Relaxed structures from a DFT study of the reaction O-H* + Pt(acac)2 → O-Pt(acac)* + Hacac (first ligand exchange) on hydroxylated α-Al2O3(0001), with 15.3 bridging OH per nm²

They can include metastable forms, forms that only their symmetry keeps from distorting, and reference structures, such as a clean host or a free molecule. Many lattices were held, and may come from another functional. Learned potentials proposed many of the starting structures, and made any amorphous part.

A slab (49 Al, 10 C, 35 H, 88 O and 1 Pt atoms), relaxed in r2SCAN+rVV10 with the first 35 atoms held:
183
Lattice="12.5758 0 0 -6.2879 10.891 0 0 0 27.5" pbc="T T F"
Al 0.001 0 6
Al 8.085 1.556 6
Al 3.594 3.112 6
Al -0.897 4.668 6
Al 7.187 6.224 6
Al 2.696 7.78 6
Al -1.796 9.335 6
O 11.002 0.59 6.137
O 1.299 1.069 6.137
O 3.871 1.453 6.137
O 6.511 2.146 6.137
O 9.383 2.625 6.137
O -0.621 3.009 6.137
O 2.019 3.702 6.137
O 4.892 4.181 6.137
O 7.464 4.565 6.137
O -2.472 5.258 6.137
O 0.401 5.737 6.137
O 2.972 6.121 6.137
O 5.612 6.814 6.137
O -4.091 7.293 6.137
O -1.519 7.677 6.137
O 1.121 8.369 6.137
O 3.994 8.848 6.137
O 6.565 9.233 6.137
O -3.37 9.925 6.137
O -0.498 10.404 6.137
O 2.074 10.788 6.137
Al 5.39 1.038 7.002
Al 0.899 2.594 7.002
Al 8.984 4.149 7.002
Al 4.492 5.705 7.002
Al 0.001 7.261 7.002
Al -4.49 8.817 7.002
Al 3.594 10.373 7.002
Al 2.695 0.519 7.279
Al 10.78 2.075 7.278
Al 6.289 3.632 7.279
Al 1.797 5.187 7.28
Al -2.694 6.742 7.28
Al 5.39 8.298 7.28
Al 0.899 9.854 7.279
O 4.276 0.067 8.28
O 6.788 0.559 8.278
O 9.599 0.931 8.278
O -0.215 1.621 8.279
O 2.297 2.115 8.277
O 5.107 2.488 8.278
O 7.868 3.178 8.279
O 10.38 3.67 8.274
O 0.616 4.042 8.276
O 3.377 4.735 8.28
O 5.889 5.227 8.277
O 8.698 5.6 8.277
O -1.113 6.29 8.277
O 1.398 6.782 8.275
O 4.208 7.155 8.28
O 6.971 7.847 8.282
O -3.094 8.339 8.278
O -0.282 8.711 8.276
O 2.48 9.402 8.28
O 4.992 9.894 8.278
O -4.773 10.268 8.278
Al 0.002 -0.001 9.149
Al 8.087 1.555 9.148
Al 3.595 3.112 9.149
Al -0.897 4.667 9.148
Al -1.794 9.333 9.149
Al 7.187 6.222 9.153
Al 2.694 7.777 9.151
Al 5.388 1.037 9.605
Al 0.897 2.597 9.606
Al 8.981 4.151 9.605
Al 4.488 5.709 9.61
Al -0.002 7.258 9.609
Al -4.492 8.816 9.609
Al 3.591 10.371 9.606
O 8.36 0.121 10.462
O 11.186 0.476 10.465
O 1.113 0.968 10.464
O 3.873 1.679 10.461
O 6.693 2.033 10.468
O 9.193 2.516 10.458
O -0.624 3.23 10.456
O 2.204 3.587 10.469
O 4.707 4.077 10.46
O 7.462 4.789 10.462
O -2.288 5.144 10.454
O 0.217 5.625 10.456
O 2.967 6.345 10.463
O 5.8 6.701 10.467
O 8.298 7.185 10.466
O -1.525 7.902 10.455
O 1.308 8.259 10.459
O 3.809 8.743 10.466
O 6.567 9.46 10.464
O -3.188 9.814 10.468
O -0.687 10.298 10.46
Al 2.698 0.519 11.375
Al 10.778 2.075 11.379
Al 6.288 3.632 11.379
Al 1.794 5.185 11.403
Al -2.694 6.739 11.388
Al 5.394 8.298 11.384
Al 0.894 9.849 11.379
Al 12.556 0.023 11.715
Al 8.064 1.571 11.714
Al 3.573 3.139 11.714
Al -0.916 4.683 11.711
Al 7.171 6.246 11.726
Al 2.675 7.793 11.719
Al -1.817 9.342 11.719
O 6.935 0.446 12.605
H 4.854 0.591 12.62
O 9.603 1.099 12.569
O -0.427 1.546 12.618
O 2.476 1.991 12.627
H 0.305 2.188 12.627
O 5.115 2.667 12.574
O 7.675 3.106 12.612
O 10.52 3.557 12.582
H 8.431 3.724 12.587
O 0.618 4.211 12.57
O 3.169 4.653 12.621
O 6.047 5.111 12.611
O 8.71 5.768 12.57
O -1.32 6.211 12.588
O 1.536 6.676 12.592
H -0.568 6.829 12.626
O 4.22 7.323 12.558
O 6.764 7.769 12.627
O -2.945 8.224 12.606
O -0.271 8.884 12.555
O 2.28 9.329 12.614
O 5.15 9.78 12.616
H 3.032 9.95 12.61
O -4.767 10.452 12.578
O -2.203 10.882 12.614
H 3.908 5.285 12.651
H 7.53 8.37 12.657
H 7.315 0.135 13.432
H 2.971 1.672 13.389
H -1.714 3.298 13.445
H 6.461 4.836 13.434
H 5.579 9.464 13.417
H 9.792 1.387 13.464
H 5.243 3.002 13.463
H 0.761 4.467 13.487
H 8.918 5.969 13.486
H 1.79 6.44 13.49
H 4.406 7.527 13.475
H -2.62 7.947 13.471
H -0.102 9.097 13.477
H -4.647 10.79 13.467
H 1.268 2.218 14.75
H -2.44 10.395 14.726
H 8.103 3.266 14.776
H 2.829 8.996 14.778
O 0.256 4.438 15.592
O -2.581 5.253 15.632
Pt -0.795 6.122 15.609
O 0.991 6.99 15.642
O -1.85 7.804 15.62
H 0.16 1.18 15.68
C 0.666 2.145 15.661
C -0.302 3.285 15.677
C 9.858 3.989 15.743
C -1.677 3.044 15.77
C 8.441 3.511 15.795
C 1.125 8.255 15.772
C 2.544 8.733 15.805
C -1.295 8.952 15.759
C 0.083 9.192 15.842
C -2.252 10.102 15.77
H 10.602 2.006 15.87
H 0.379 10.226 15.981
H 7.799 4.298 16.193
H 3.196 7.94 16.171
H -3.195 9.793 16.224
H 4.448 0.072 16.299
H 8.348 2.611 16.407
H 2.651 9.623 16.429
H 1.34 2.232 16.518

A slab (49 Al, 5 C, 27 H, 86 O and 1 Pt atoms), relaxed in r2SCAN+rVV10 with the first 35 atoms held:
168
Lattice="12.5758 0 0 -6.2879 10.891 0 0 0 27.5" pbc="T T F"
Al 0.001 0 6
Al 8.085 1.556 6
Al 3.594 3.112 6
Al -0.897 4.668 6
Al 7.187 6.224 6
Al 2.696 7.78 6
Al -1.796 9.335 6
O 11.002 0.59 6.137
O 1.299 1.069 6.137
O 3.871 1.453 6.137
O 6.511 2.146 6.137
O 9.383 2.625 6.137
O -0.621 3.009 6.137
O 2.019 3.702 6.137
O 4.892 4.181 6.137
O 7.464 4.565 6.137
O -2.472 5.258 6.137
O 0.401 5.737 6.137
O 2.972 6.121 6.137
O 5.612 6.814 6.137
O -4.091 7.293 6.137
O -1.519 7.677 6.137
O 1.121 8.369 6.137
O 3.994 8.848 6.137
O 6.565 9.233 6.137
O -3.37 9.925 6.137
O -0.498 10.404 6.137
O 2.074 10.789 6.137
Al 5.391 1.038 7.002
Al 0.899 2.594 7.002
Al 8.984 4.149 7.002
Al 4.492 5.705 7.002
Al 0.001 7.261 7.002
Al -4.491 8.817 7.002
Al 3.594 10.373 7.002
Al 2.695 0.518 7.277
Al 10.781 2.076 7.281
Al 6.291 3.631 7.279
Al 1.795 5.187 7.278
Al -2.694 6.741 7.279
Al 5.39 8.299 7.28
Al 0.9 9.855 7.278
O 4.277 0.068 8.276
O 6.79 0.561 8.278
O 9.601 0.932 8.279
O -0.215 1.621 8.278
O 2.297 2.114 8.274
O 5.11 2.491 8.279
O 7.869 3.178 8.282
O 10.379 3.67 8.277
O 0.616 4.042 8.28
O 3.38 4.734 8.279
O 5.887 5.224 8.283
O 8.699 5.598 8.279
O -1.118 6.292 8.273
O 1.4 6.783 8.273
O 4.208 7.154 8.281
O 6.969 7.843 8.28
O -3.095 8.338 8.275
O -0.284 8.714 8.273
O 2.482 9.404 8.277
O 4.992 9.893 8.278
O -4.774 10.265 8.276
Al 3.594 3.109 9.135
Al 2.694 7.782 9.148
Al -1.798 9.335 9.146
Al 8.092 1.556 9.153
Al -0.906 4.668 9.161
Al 7.189 6.219 9.154
Al -6.285 10.89 9.15
Al 5.398 1.035 9.604
Al 0.893 2.595 9.61
Al 8.984 4.149 9.614
Al 4.49 5.706 9.61
Al -0.007 7.272 9.597
Al -4.495 8.811 9.606
Al 3.596 10.373 9.61
O 3.875 1.671 10.447
O 0.191 5.636 10.426
O 1.312 8.267 10.444
O 8.364 0.123 10.461
O 11.189 0.476 10.469
O 1.116 0.96 10.456
O 6.696 2.036 10.47
O 9.2 2.521 10.471
O -0.622 3.23 10.461
O 2.226 3.596 10.458
O 4.698 4.083 10.491
O 7.459 4.787 10.466
O -2.287 5.135 10.472
O 2.97 6.331 10.466
O 5.796 6.698 10.471
O 8.297 7.182 10.463
O -1.522 7.903 10.454
O 3.811 8.737 10.465
O 6.565 9.454 10.461
O -3.185 9.808 10.457
O -0.684 10.298 10.459
Al 1.737 5.201 11.325
Al 2.697 0.5 11.369
Al 10.789 2.079 11.4
Al 6.298 3.629 11.398
Al -2.688 6.728 11.379
Al 5.396 8.291 11.389
Al 0.902 9.852 11.379
Al 12.556 0.018 11.718
Al 8.07 1.575 11.721
Al 3.59 3.099 11.683
Al 7.166 6.239 11.724
Al 2.681 7.802 11.717
Al -1.817 9.346 11.713
Al -0.887 4.679 11.762
O 0.675 4.249 12.54
O 1.517 6.692 12.513
O 6.942 0.442 12.604
H 4.828 0.588 12.64
O 9.608 1.102 12.575
O -0.413 1.536 12.622
O 2.464 1.98 12.573
H 0.321 2.176 12.649
O 5.112 2.656 12.571
O 7.667 3.096 12.631
O -2.013 3.549 12.64
O 6.038 5.107 12.62
O 8.708 5.759 12.564
O -1.323 6.221 12.611
H -0.565 6.832 12.624
O 4.211 7.302 12.576
O 6.766 7.761 12.627
O -2.944 8.217 12.6
H 7.522 8.375 12.645
O -0.275 8.883 12.56
O 2.276 9.323 12.621
O 5.145 9.769 12.607
H 3.025 9.945 12.647
O -4.765 10.428 12.558
O -2.218 10.868 12.615
H 8.421 3.713 12.655
O 3.156 4.609 12.718
H 3.86 5.284 12.842
H 7.346 0.151 13.426
H 2.843 1.698 13.411
H 6.447 4.823 13.443
H 1.59 6.428 13.442
H -2.536 7.921 13.419
H 5.548 9.486 13.432
H 9.771 1.406 13.468
H 5.254 2.913 13.483
H -1.579 3.307 13.467
H 8.891 6.016 13.469
H 4.349 7.603 13.476
H -0.116 9.155 13.465
H -4.595 10.695 13.462
Pt 1.752 4.274 14.192
O 0.168 3.913 15.302
O 3.057 4.272 15.71
C 0.23 3.798 16.576
H -1.446 2.527 16.912
C 2.693 4.104 16.922
H -1.837 4.241 16.854
C -1.1 3.52 17.214
C 1.379 3.893 17.365
H 4.467 3.265 17.752
H 4.426 5.023 17.759
C 3.817 4.13 17.916
H -1.049 3.56 18.301
H 1.241 3.775 18.433
H 3.459 4.109 18.944

A slab (49 Al, 5 C, 27 H, 86 O and 1 Pt atoms), relaxed in r2SCAN+rVV10 with the first 35 atoms held:
168
Lattice="12.5758 0 0 -6.2879 10.891 0 0 0 27.5" pbc="T T F"
Al 0.001 0 6
Al 8.085 1.556 6
Al 3.594 3.112 6
Al -0.897 4.668 6
Al 7.187 6.224 6
Al 2.696 7.78 6
Al -1.796 9.335 6
O 11.002 0.59 6.137
O 1.299 1.069 6.137
O 3.871 1.453 6.137
O 6.511 2.146 6.137
O 9.383 2.625 6.137
O -0.621 3.009 6.137
O 2.019 3.702 6.137
O 4.892 4.181 6.137
O 7.464 4.565 6.137
O -2.472 5.258 6.137
O 0.401 5.737 6.137
O 2.972 6.121 6.137
O 5.612 6.814 6.137
O -4.091 7.293 6.137
O -1.519 7.677 6.137
O 1.121 8.369 6.137
O 3.994 8.848 6.137
O 6.565 9.233 6.137
O -3.37 9.925 6.137
O -0.498 10.404 6.137
O 2.074 10.789 6.137
Al 5.391 1.038 7.002
Al 0.899 2.594 7.002
Al 8.984 4.149 7.002
Al 4.492 5.705 7.002
Al 0.001 7.261 7.002
Al -4.491 8.817 7.002
Al 3.594 10.373 7.002
Al 2.695 0.518 7.277
Al 10.781 2.076 7.281
Al 6.291 3.631 7.279
Al 1.795 5.187 7.278
Al -2.694 6.741 7.279
Al 5.39 8.299 7.28
Al 0.9 9.855 7.278
O 4.277 0.068 8.276
O 6.79 0.561 8.278
O 9.601 0.932 8.279
O -0.215 1.621 8.278
O 2.297 2.114 8.274
O 5.11 2.491 8.279
O 7.869 3.178 8.282
O 10.379 3.67 8.277
O 0.616 4.042 8.28
O 3.38 4.734 8.279
O 5.887 5.224 8.283
O 8.699 5.598 8.279
O -1.118 6.292 8.273
O 1.4 6.783 8.273
O 4.208 7.154 8.281
O 6.969 7.843 8.28
O -3.095 8.338 8.275
O -0.284 8.714 8.273
O 2.483 9.404 8.277
O 4.992 9.893 8.278
O -4.774 10.265 8.276
Al 3.594 3.109 9.134
Al 2.694 7.782 9.147
Al -1.798 9.335 9.146
Al 8.092 1.556 9.153
Al -0.906 4.667 9.161
Al 7.189 6.219 9.154
Al -6.285 10.889 9.151
Al 5.398 1.035 9.604
Al 0.893 2.595 9.61
Al 8.984 4.149 9.614
Al 4.49 5.706 9.61
Al -0.008 7.272 9.597
Al -4.496 8.811 9.606
Al 3.596 10.373 9.61
O 3.875 1.671 10.447
O 0.19 5.636 10.426
O 1.312 8.267 10.443
O 8.364 0.123 10.461
O 11.189 0.476 10.469
O 1.116 0.96 10.456
O 6.696 2.035 10.47
O 9.2 2.521 10.471
O -0.622 3.23 10.461
O 2.225 3.595 10.457
O 4.699 4.083 10.49
O 7.459 4.786 10.466
O -2.287 5.135 10.472
O 2.97 6.331 10.466
O 5.796 6.697 10.471
O 8.297 7.182 10.463
O -1.522 7.903 10.454
O 3.811 8.737 10.465
O 6.565 9.453 10.461
O -3.185 9.808 10.457
O -0.684 10.298 10.459
Al 1.737 5.2 11.325
Al 2.697 0.5 11.37
Al 10.789 2.079 11.4
Al 6.298 3.629 11.398
Al -2.688 6.728 11.379
Al 5.396 8.291 11.39
Al 0.902 9.851 11.378
Al 12.556 0.018 11.718
Al 8.07 1.575 11.72
Al 3.59 3.098 11.682
Al 7.166 6.239 11.725
Al 2.681 7.803 11.717
Al -1.817 9.346 11.713
Al -0.886 4.68 11.762
O 0.675 4.249 12.541
O 1.517 6.693 12.512
O 6.942 0.442 12.604
H 4.827 0.588 12.64
O 9.608 1.102 12.574
O -0.414 1.536 12.623
O 2.464 1.981 12.574
H 0.321 2.176 12.649
O 5.112 2.656 12.57
O 7.667 3.096 12.631
O -2.013 3.549 12.64
O 6.038 5.106 12.62
O 8.708 5.758 12.564
O -1.323 6.222 12.612
H -0.566 6.833 12.625
O 4.21 7.301 12.575
O 6.765 7.761 12.627
O -2.945 8.217 12.599
H 7.523 8.374 12.646
O -0.275 8.883 12.561
O 2.276 9.323 12.621
O 5.145 9.769 12.607
H 3.025 9.945 12.646
O -4.765 10.429 12.559
O -2.218 10.868 12.616
H 8.421 3.713 12.654
O 3.158 4.611 12.713
H 3.862 5.287 12.834
H 7.348 0.15 13.426
H 2.842 1.7 13.412
H 6.447 4.821 13.443
H 1.588 6.434 13.441
H -2.539 7.921 13.419
H 5.547 9.486 13.433
H 9.772 1.404 13.468
H 5.255 2.911 13.482
H -1.578 3.307 13.466
H 8.894 6.009 13.469
H 4.349 7.597 13.477
H -0.119 9.159 13.464
H -4.596 10.695 13.463
Pt 1.758 4.286 14.19
O 0.18 3.937 15.314
O 3.074 4.304 15.697
C 0.255 3.831 16.59
H -1.483 2.631 16.87
C 2.721 4.141 16.91
H -1.774 4.362 16.962
C -1.072 3.573 17.242
C 1.41 3.929 17.365
H 4.78 4.405 17.415
C 3.839 4.178 17.914
H -0.995 3.525 18.327
H 3.925 3.212 18.421
H 1.286 3.814 18.436
H 3.643 4.931 18.683

A slab (49 Al, 5 C, 27 H, 86 O and 1 Pt atoms), relaxed in r2SCAN+rVV10 with the first 35 atoms held:
168
Lattice="12.5758 0 0 -6.2879 10.891 0 0 0 27.5" pbc="T T F"
Al 0.001 0 6
Al 8.085 1.556 6
Al 3.594 3.112 6
Al -0.897 4.668 6
Al 7.187 6.224 6
Al 2.696 7.78 6
Al -1.796 9.335 6
O 11.002 0.59 6.137
O 1.299 1.069 6.137
O 3.871 1.453 6.137
O 6.511 2.146 6.137
O 9.383 2.625 6.137
O -0.621 3.009 6.137
O 2.019 3.702 6.137
O 4.892 4.181 6.137
O 7.464 4.565 6.137
O -2.472 5.258 6.137
O 0.401 5.737 6.137
O 2.972 6.121 6.137
O 5.612 6.814 6.137
O -4.091 7.293 6.137
O -1.519 7.677 6.137
O 1.121 8.369 6.137
O 3.994 8.848 6.137
O 6.565 9.233 6.137
O -3.37 9.925 6.137
O -0.498 10.404 6.137
O 2.074 10.788 6.137
Al 5.39 1.038 7.002
Al 0.899 2.594 7.002
Al 8.984 4.149 7.002
Al 4.492 5.705 7.002
Al 0.001 7.261 7.002
Al -4.49 8.817 7.002
Al 3.594 10.373 7.002
Al 2.695 0.518 7.28
Al 10.78 2.073 7.279
Al 6.29 3.631 7.279
Al 1.797 5.189 7.278
Al -2.695 6.743 7.277
Al 5.39 8.299 7.28
Al 0.9 9.854 7.28
O 4.276 0.068 8.284
O 6.786 0.559 8.279
O 9.599 0.931 8.277
O -0.213 1.621 8.278
O 2.297 2.118 8.283
O 5.108 2.49 8.283
O 7.868 3.177 8.28
O 10.378 3.669 8.273
O 0.619 4.043 8.28
O 3.38 4.731 8.279
O 5.888 5.223 8.28
O 8.698 5.598 8.277
O -1.119 6.29 8.271
O 1.398 6.783 8.275
O 4.21 7.154 8.276
O 6.972 7.847 8.278
O -3.094 8.34 8.276
O -0.284 8.712 8.278
O 2.479 9.401 8.279
O 4.992 9.893 8.276
O -4.772 10.269 8.279
Al 3.598 3.112 9.147
Al -0.904 4.667 9.14
Al 7.189 6.224 9.149
Al 8.088 1.551 9.152
Al 2.698 7.78 9.162
Al -1.797 9.333 9.156
Al -6.286 10.889 9.151
Al 5.391 1.031 9.61
Al 0.896 2.594 9.61
Al 8.976 4.147 9.607
Al 4.494 5.71 9.601
Al -0.006 7.27 9.6
Al -4.49 8.818 9.608
Al 3.591 10.366 9.61
O -0.631 3.227 10.447
O 0.192 5.631 10.433
O 2.973 6.33 10.446
O 8.36 0.119 10.459
O 11.19 0.476 10.461
O 1.118 0.969 10.469
O 3.867 1.677 10.464
O 6.692 2.032 10.467
O 9.192 2.516 10.462
O 2.214 3.602 10.484
O 4.695 4.082 10.487
O 7.459 4.788 10.463
O -2.294 5.14 10.46
O 5.805 6.704 10.454
O 8.304 7.186 10.461
O -1.525 7.898 10.454
O 1.309 8.243 10.465
O 3.802 8.738 10.46
O 6.569 9.462 10.458
O -3.183 9.809 10.471
O -0.682 10.292 10.467
Al 1.753 5.218 11.332
Al 2.7 0.508 11.391
Al 10.776 2.066 11.381
Al 6.298 3.626 11.387
Al -2.684 6.736 11.383
Al 5.391 8.308 11.376
Al 0.91 9.842 11.386
Al 12.558 0.025 11.721
Al 8.061 1.57 11.723
Al 3.573 3.102 11.712
Al -0.927 4.669 11.705
Al 7.17 6.253 11.712
Al -1.806 9.346 11.73
Al 2.657 7.761 11.757
O 0.628 4.178 12.517
H 4.12 5.218 12.55
O 4.251 7.335 12.522
O -0.257 8.864 12.543
O 6.934 0.438 12.6
O 9.603 1.095 12.56
O -0.425 1.545 12.622
O 2.458 2.006 12.626
H 0.315 2.178 12.646
O 5.114 2.662 12.568
O 7.658 3.098 12.625
O 10.527 3.546 12.601
H 8.414 3.712 12.649
O 6.026 5.123 12.593
O 8.706 5.765 12.562
O -1.307 6.191 12.613
O 1.596 6.585 12.625
H -0.524 6.772 12.644
O 6.772 7.771 12.618
O -2.926 8.21 12.615
H 7.528 8.384 12.645
O 2.27 9.308 12.626
O 5.143 9.787 12.598
O -4.763 10.439 12.568
O -2.216 10.872 12.626
H 4.84 0.58 12.651
O 3.292 4.695 12.679
H 3.038 9.906 12.65
H 7.303 0.133 13.433
H 2.861 1.716 13.449
H -1.645 3.265 13.427
H 0.768 4.506 13.421
H 6.375 4.856 13.448
H -2.511 7.912 13.43
H 5.513 9.482 13.43
H 9.779 1.346 13.467
H 5.271 2.9 13.483
H 8.871 6.033 13.466
H 4.402 7.466 13.46
H 0.006 8.912 13.462
H -4.603 10.7 13.475
Pt 2.431 5.73 14.22
O 1.472 6.923 15.463
O 3.385 4.702 15.656
C 1.607 6.853 16.734
C 3.238 4.959 16.897
H -0.258 7.776 17.194
H 1.115 8.875 17.177
C 2.414 5.954 17.439
C 0.794 7.873 17.475
H 3.863 3.039 17.58
H 5.119 4.268 17.624
C 4.056 4.09 17.809
H 2.402 6.041 18.519
H 0.89 7.772 18.555
H 3.842 4.277 18.861

A slab (49 Al, 5 C, 27 H, 86 O and 1 Pt atoms), relaxed in r2SCAN+rVV10 with the first 35 atoms held:
168
Lattice="12.5758 0 0 -6.2879 10.891 0 0 0 27.5" pbc="T T F"
Al 0.001 0 6
Al 8.085 1.556 6
Al 3.594 3.112 6
Al -0.897 4.668 6
Al 7.187 6.224 6
Al 2.696 7.78 6
Al -1.796 9.335 6
O 11.002 0.59 6.137
O 1.299 1.069 6.137
O 3.871 1.453 6.137
O 6.511 2.146 6.137
O 9.383 2.625 6.137
O -0.621 3.009 6.137
O 2.019 3.702 6.137
O 4.892 4.181 6.137
O 7.464 4.565 6.137
O -2.472 5.258 6.137
O 0.401 5.737 6.137
O 2.972 6.121 6.137
O 5.612 6.814 6.137
O -4.091 7.293 6.137
O -1.519 7.677 6.137
O 1.121 8.369 6.137
O 3.994 8.848 6.137
O 6.565 9.233 6.137
O -3.37 9.925 6.137
O -0.498 10.404 6.137
O 2.074 10.789 6.137
Al 5.391 1.038 7.002
Al 0.899 2.594 7.002
Al 8.984 4.149 7.002
Al 4.492 5.705 7.002
Al 0.001 7.261 7.002
Al -4.49 8.817 7.002
Al 3.594 10.373 7.002
Al 2.696 0.52 7.279
Al 10.779 2.074 7.277
Al 6.287 3.631 7.281
Al 1.799 5.186 7.279
Al -2.695 6.742 7.278
Al 5.391 8.299 7.279
Al 0.9 9.857 7.28
O 4.282 0.066 8.284
O 6.788 0.559 8.283
O 9.598 0.933 8.277
O -0.215 1.622 8.279
O 2.298 2.11 8.27
O 5.109 2.485 8.279
O 7.866 3.178 8.282
O 10.376 3.67 8.273
O 0.612 4.047 8.276
O 3.376 4.734 8.281
O 5.888 5.226 8.272
O 8.697 5.599 8.275
O -1.114 6.292 8.281
O 1.396 6.787 8.28
O 4.206 7.154 8.277
O 6.973 7.849 8.273
O -3.087 8.34 8.277
O -0.278 8.712 8.286
O 2.474 9.403 8.282
O 4.992 9.898 8.274
O -4.769 10.268 8.276
Al -0.905 4.663 9.144
Al 7.181 6.224 9.142
Al 8.086 1.556 9.155
Al 3.597 3.102 9.155
Al 2.698 7.783 9.151
Al -1.792 9.336 9.15
Al -6.283 10.888 9.155
Al 5.39 1.039 9.618
Al 0.888 2.581 9.6
Al 8.969 4.151 9.608
Al 4.486 5.705 9.612
Al 0.004 7.267 9.604
Al -4.486 8.826 9.603
Al 3.599 10.38 9.606
O -0.63 3.24 10.449
O 2.203 3.569 10.43
O 5.805 6.708 10.446
O 8.306 7.188 10.441
O 3.816 8.747 10.441
O 8.366 0.128 10.459
O 11.191 0.484 10.462
O 1.116 0.965 10.465
O 3.878 1.677 10.474
O 6.687 2.036 10.484
O 9.19 2.524 10.464
O 4.699 4.075 10.459
O 7.455 4.792 10.462
O -2.291 5.149 10.455
O 0.211 5.648 10.472
O 2.942 6.349 10.456
O -1.511 7.899 10.473
O 1.307 8.237 10.506
O 6.575 9.468 10.451
O -3.171 9.817 10.464
O -0.665 10.29 10.481
Al 1.787 5.131 11.315
Al 2.706 0.526 11.396
Al 10.778 2.077 11.383
Al 6.272 3.643 11.41
Al -2.714 6.741 11.368
Al 5.422 8.315 11.384
Al 0.938 9.849 11.38
Al -0.016 0.026 11.731
Al 8.055 1.589 11.726
Al 3.564 3.165 11.742
Al -0.94 4.696 11.715
Al 7.176 6.257 11.703
Al 2.77 7.791 11.72
Al -1.802 9.354 11.712
O 0.59 4.242 12.532
O 3.123 4.708 12.517
O 8.702 5.763 12.549
O 6.956 0.417 12.62
O 9.599 1.112 12.566
O -0.424 1.555 12.62
O 2.446 2.002 12.604
H 0.33 2.172 12.638
O 5.092 2.699 12.61
O 7.645 3.109 12.631
O -2.054 3.561 12.603
O 6.018 5.163 12.583
O -1.368 6.212 12.626
H 4.539 6.447 12.638
H -0.725 6.932 12.621
O 4.299 7.386 12.559
O 6.813 7.789 12.587
O -2.946 8.233 12.585
H 7.571 8.398 12.605
O -0.258 8.832 12.629
O 2.3 9.31 12.602
O 5.13 9.789 12.574
O -4.756 10.445 12.561
O -2.197 10.866 12.635
H 4.826 0.613 12.669
H 8.396 3.729 12.655
H 3.063 9.914 12.657
O 1.689 6.705 12.826
H 0.965 7.272 13.135
H 7.402 0.143 13.427
H -1.638 3.281 13.424
H 0.848 4.45 13.442
H -2.618 7.962 13.446
H 5.381 9.409 13.421
H 9.777 1.375 13.47
H 2.813 1.76 13.459
H 5.165 3.053 13.501
H 6.303 4.938 13.472
H 8.875 6.012 13.457
H -0.185 9.282 13.477
H -4.599 10.679 13.476
Pt 2.68 5.564 14.225
O 3.79 4.273 15.216
O 2.138 6.623 15.831
C 3.97 4.347 16.486
H 5.879 3.404 16.551
H 4.52 2.301 16.73
C 4.894 3.289 17.013
C 2.547 6.344 17.004
C 3.408 5.287 17.348
H 2.351 8.287 17.855
H 5 3.339 18.096
H 0.944 7.256 18.071
C 2.037 7.263 18.076
H 3.665 5.194 18.395
H 2.394 6.983 19.066
